Calculated properties

| Compound | Case | Method | Remark | Adsorption energy (negative if bound) [eV] |
|---|---|---|---|---|
| HI on α-cristobalite SiO2(101) with 4.9 single silanols per nm² | molecular adsorption, coverage 0.61 nm⁻² | r²SCAN+rVV10 | this method missed its lab check | -0.35 |